First-principles data

* the gas-phase dissociative ionization e⁻ + MoH2Cl3 → MoH2Cl2⁺ (rearranged) + Cl + 2 e⁻: ωB97M-V//ωB97X-D3(BJ) (remark: not checked against measurements; a ground state's spin is unsure) 0 K thermochemical threshold energy 11.94 eV
* gas-phase dissociative ionization e⁻ + hmds → (CH3)2SiNSi(CH3)3⁺ + CH3 + 2 e⁻, parent molecule: bis(trimethylsilyl)aminyl radical: CCSD(T)//ωB97X-D3(BJ) (remark: not checked against measurements) 0 K thermochemical threshold energy 9.44 eV
* gas-phase electron-impact dissociative ionization e + WCl4(NH2) → WCl3(NH2)⁺ + Cl + 2e: PBE0-D3(BJ)//ωB97X-D3(BJ) (remark: not checked against measurements) 0 K thermochemical threshold energy 10.69 eV
* gas-phase ion-pair formation e⁻ + Ta(NtBu)H → Ta(NtBu)⁺ + H⁻ + e⁻: PBE0-D3(BJ)//ωB97X-D3(BJ) (remark: not checked against measurements; a ground state's spin is unsure; lacks the spin-orbit correction) 0 K thermochemical threshold energy 8.76 eV